Calculated properties

| formula | space group | method | average Bader volume per Ba atom [Å³] | average Bader volume per Ga atom [Å³] | average Bader volume per O atom [Å³] |
|---|---|---|---|---|---|
| BaGa2O4 | Ama2 | r2SCAN | 25.6 | 9.1 | 16.5 |